Computed values

According to r2SCAN, layered hexagonal (held flat) AlN with Ca on 8.33% of the cation sites and Si on 8.33% of the cation sites (clamped to the wurtzite phase's (0001) plane at -3% biaxial strain, one quasi-random Al40Ca4Si4N48 cell) (remark: not checked against measurements) has an a-axis lattice constant of 3.050 Å and a unit-cell parameter c of 5.524 Å.